Calculated properties

We ran the study of adsorption in HSE06 (starting from r2SCAN+rVV10's structures) on the BiGeTe₃ (0001) surface (R3̄, No. 148) (slab: large) and found that its E_ads of CO (HSE06) is 0.00 eV.
We ran the study of adsorption in HSE06 (starting from r2SCAN+rVV10's structures) on the TcRb₂I₄Br₂ (1 0 1) surface (I4/mmm, No. 139) and found that its E_ads of CO (HSE06) is -0.09 eV.
When the hexagonal HfB₂ (101̄1) surface is calculated with the study of adsorption in HSE06 (starting from r2SCAN's structures), the E_ads of CO (HSE06) is -1.473 eV.
We ran the study of adsorption in HSE06 (starting from r2SCAN's structures) on the Hf₅Si₃ (112̄2) surface (P6₃/mcm, No. 193) and found that its E_ads of CO (HSE06) is -4.46 eV.
We ran the study of adsorption in HSE06 (starting from r2SCAN's structures) on the ordered Mg₀.₂₅Zn₀.₇₅O (0 1 0) surface (Pmn2₁, No. 31) (slab: large) and found that its E_ads of CO (HSE06) is -0.34 eV.
We ran the study of adsorption in HSE06 (starting from r2SCAN+rVV10's structures) on the MgKP (0 0 1) surface (P4/nmm, No. 129) and found that its E_ads of CO (HSE06) is -0.12 eV.
We ran the study of adsorption in HSE06 (starting from r2SCAN's structures) on the (010) surface of Y2CuTe (Cmcm) and found that its E_ads of CO (HSE06) is -0.58 eV.
We ran the study of adsorption in HSE06 (starting from r2SCAN+rVV10's structures) on the SiSe₂ (1 0 0) surface (P2₁/c, No. 14) and found that its E_ads of CO (HSE06) is 0.02 eV.
We ran the study of adsorption in HSE06 (starting from r2SCAN's structures) on the Ni₂Te₃O₈ (1 1 1) surface (C2/c, No. 15) and found that its E_ads of CO (HSE06) is 0.19 eV, its E_ads of H₂O (HSE06) is -0.64 eV and its ΔE_ad(CO) − ΔE_ad(H₂O) from hybrid DFT (HSE06) is 0.83 eV.
We ran the study of adsorption in HSE06 (starting from r2SCAN+rVV10's structures) on the TaCsI₆ (1 1 1̄) surface (C2/c, No. 15) and found that its E_ads of CO (HSE06) is -0.06 eV.
We ran the study of adsorption in HSE06 (starting from r2SCAN's structures) on the CrTbTeO₆ (101̄2) surface (P3̄1c, No. 163) and found that its E_ads of CO (HSE06) is -0.58 eV.
When the AlGeTe (0001) surface (R3̄m, No. 166) is calculated with the study of adsorption in HSE06 (starting from r2SCAN+rVV10's structures), the E_ads of CO (HSE06) is 0.01 eV.